Formula & Space group & System & Method & Volume per atom [Å3/atom] \\
\hline
CuInSSe & I2$_1$2$_1$2$_1$ & -4.5% isotropic strain within the (001) plane & MACE-MPA-0 (machine-learned potential) & 22.8 \\